First-principles data

At the CCSD(T)//ωB97X-D3(BJ) level, the gas-phase dissociative ionization e⁻ + SiH2=NH → SiH2N⁺ (rearranged) + H + 2 e⁻ (parent molecule: silanimine) (remark: not checked against measurements) shows a thermodynamic threshold (T = 0 K) of 11.74 eV.
According to B2GP-PLYP-D3(BJ)//ωB97X-D3(BJ), Cl⁺ fragment ion production via e⁻ + SnCl(NH₂) → Sn(NH₂) + Cl⁺ + 2e⁻ in the gas phase (remark: not checked against measurements) has a thermodynamic threshold (T = 0 K) of 16.97 eV.
According to CCSD(T)//ωB97X-D3(BJ), the gas-phase ion-pair formation e⁻ + HfCl2(NMe2) → HfCl(NMe2)⁺ + Cl⁻ + e⁻ (remark: not checked against measurements) has a thermodynamic threshold (T = 0 K) of 8.26 eV.
According to r²SCAN-D4//ωB97X-D3(BJ), Cl⁺ fragment ion production via e⁻ + GeClBr₃ → GeBr₃ + Cl⁺ + 2e⁻ in the gas phase (remark: not checked against measurements) has a thermodynamic threshold (T = 0 K) of 16.57 eV.
According to B2GP-PLYP-D3(BJ)//ωB97X-D3(BJ), the gas-phase dissociative electron attachment e⁻ + Ta(NEt2)3 → Ta(NEt2)2 + NEt2⁻ (remark: not checked against measurements) has a thermodynamic threshold (T = 0 K) of 3.11 eV.
At the ωB97M-V//ωB97X-D3(BJ) level, the gas-phase ion-pair formation e⁻ + Cu(hfac) → Cu⁺ + hfac⁻ + e⁻ (hfac: hexafluoroacetylacetonato) (remark: not checked against measurements) shows a thermodynamic threshold (T = 0 K) of 7.46 eV.
At the PBE0-D3(BJ)//ωB97X-D3(BJ) level, Cl⁺ fragment ion production via e⁻ + SiCl₂(NH₂)₂ → SiCl(NH₂)₂ + Cl⁺ + 2e⁻ in the gas phase (remark: not checked against measurements) shows a thermodynamic threshold (T = 0 K) of 17.80 eV.
According to PBE0-D3(BJ)//ωB97X-D3(BJ), gas-phase negative ion formation via e⁻ + NbCl₄ → NbCl₃ + Cl⁻ (remark: not checked against measurements) has a thermodynamic threshold (T = 0 K) of 0.60 eV.
At the ωB97M-V//ωB97X-D3(BJ) level, the gas-phase EI fragmentation SiH₂I + e⁻ → [SiH₂]⁺ + I + 2e⁻ (remark: not checked against measurements) shows a thermodynamic threshold (T = 0 K) of 11.14 eV.
According to B2GP-PLYP-D3(BJ)//ωB97X-D3(BJ), the gas-phase ion-pair formation e⁻ + ZnMe(iBu) → Zn(iBu)⁺ + CH3⁻ + e⁻ (remark: not checked against measurements) has a thermodynamic threshold (T = 0 K) of 9.76 eV.
At the B2GP-PLYP-D3(BJ)//ωB97X-D3(BJ) level, the gas-phase EI fragmentation CrOF₂ + e⁻ → [CrF₂]⁺ + O + 2e⁻ (remark: not checked against measurements; spin-contaminated) shows a thermodynamic threshold (T = 0 K) of 14.44 eV.
According to ωB97M-V//ωB97X-D3(BJ), the gas-phase EI fragmentation SiCl₃(OCH₂CF₃) + e⁻ → [OCH₂CF₃]⁺ (rearrangement ion) + SiCl₃ + 2e⁻ (remark: not checked against measurements) has a thermodynamic threshold (T = 0 K) of 12.83 eV.
At the PBE0-D3(BJ)//ωB97X-D3(BJ) level, the gas-phase dissociative electron attachment e⁻ + ZrCl4(NMe3) → ZrCl3(NMe3)⁻ + Cl (remark: not checked against measurements; a ground state's spin is unsure) shows a thermodynamic threshold (T = 0 K) of 4.01 eV.
At the CCSD(T)//ωB97X-D3(BJ) level, the gas-phase dissociative electron attachment e⁻ + GeMe3F → GeMe2F + CH3⁻ (remark: not checked against measurements) shows a thermodynamic threshold (T = 0 K) of 3.48 eV.
At the CCSD(T)//ωB97X-D3(BJ) level, Cl⁺ fragment ion production via e⁻ + TaCl₄ → TaCl₃ + Cl⁺ + 2e⁻ in the gas phase (remark: not checked against measurements; a ground state's spin is unsure) shows a thermodynamic threshold (T = 0 K) of 17.16 eV.
At the B2GP-PLYP-D3(BJ)//ωB97X-D3(BJ) level, Cl⁺ fragment ion production via e⁻ + InCl₂(OCH₂CF₃) → InCl(OCH₂CF₃) + Cl⁺ + 2e⁻ in the gas phase (remark: not checked against measurements) shows a thermodynamic threshold (T = 0 K) of 16.57 eV.
According to CCSD(T)//ωB97X-D3(BJ), the gas-phase dissociative ionization e⁻ + TaCl(OMe) → TaCl + OCH3⁺ (rearranged) + 2 e⁻ (remark: not checked against measurements; a ground state's spin is unsure) has a thermodynamic threshold (T = 0 K) of 12.60 eV.
At the ωB97M-V//ωB97X-D3(BJ) level, the gas-phase dissociative electron attachment e⁻ + Hacnac → CH3NHC(CH2)CHC(O)CH3 + H⁻ (parent molecule: 4-methylamino-3-penten-2-one) (remark: not checked against measurements) shows a thermodynamic threshold (T = 0 K) of 3.11 eV.
At the PBE0-D3(BJ)//ωB97X-D3(BJ) level, the gas-phase dissociative ionization e⁻ + NbCl3 → NbCl2 + Cl⁺ + 2 e⁻ (remark: not checked against measurements) shows a thermodynamic threshold (T = 0 K) of 17.27 eV.
According to ωB97M-V//ωB97X-D3(BJ), the gas-phase dissociative ionization e⁻ + Cu(OH)(dmap) → Cu(OH)⁺ + dmap + 2 e⁻ (dmap: 1-dimethylamino-2-propoxo) (remark: not checked against measurements) has a thermodynamic threshold (T = 0 K) of 12.47 eV.
At the CCSD(T)//ωB97X-D3(BJ) level, the gas-phase dissociative ionization e⁻ + SiEtF → SiF⁺ + C2H5 + 2 e⁻ (remark: not checked against measurements) shows a thermodynamic threshold (T = 0 K) of 10.38 eV.
According to B2GP-PLYP-D3(BJ)//ωB97X-D3(BJ), H⁺ fragment ion production via e⁻ + ZnHI → ZnI + H⁺ + 2e⁻ in the gas phase (remark: not checked against measurements) has a thermodynamic threshold (T = 0 K) of 16.70 eV.
At the B2GP-PLYP-D3(BJ)//ωB97X-D3(BJ) level, gas-phase dissociative electron capture by Pd(O₂CH)₂ to give O₂CH and the rearranged Pd(O₂CH)⁻ anion (remark: not checked against measurements) shows a thermodynamic threshold (T = 0 K) of 1.78 eV.
According to B2GP-PLYP-D3(BJ)//ωB97X-D3(BJ), the gas-phase dissociative electron attachment e⁻ + TeH(NMe2) → TeH + NMe2⁻ (remark: not checked against measurements) has a thermodynamic threshold (T = 0 K) of 1.21 eV.